Task: estimate the PBEsol + transition-state theory with r2SCAN vibrations result for CuAl in C2/m (Al-rich by 0.2 at.%, β = 125°) (remark: the same calculation in r2SCAN missed its lab check on diffusion in compounds; leaves out a mechanism that could be faster; a lower path may exist).
Answer: E$_a$ of the formula-unit net-transport diffusivity (not tracer) at 300 °C, ∥ b 1.48 eV, log10[D$_f$.u. (cm² s⁻¹)] for net mass transport, not tracer diffusion, at 100 °C, ∥ b -22.8, log10[D$_f$.u. (cm² s⁻¹)] for net mass transport, not tracer diffusion, at 300 °C, ∥ b -15.7 and log10[D$_f$.u. (cm² s⁻¹)] for net mass transport, not tracer diffusion, at 400 °C, ∥ b -13.8